θ-Al$_{2}$O$_{3}$ (space group #12), Al vacancy ($\mathrm{V_{Al}}$), Al site with O coordination number 4 and average bond distance 1.77 Å, supercell moment 2 μB for charge +1, 3 μB for charge 0 by HISS (remark: the spin is unsure; one vibration describes it poorly; such values missed their lab check) → Huang-Rhys parameter for charge state +1, from the relaxed geometry of charge state 0 13, effective phonon energy ħΩ in charge state +1, along the +1/0 configuration coordinate 168 meV, effective phonon energy ħΩ in charge state 0, along the +1/0 configuration coordinate 47 meV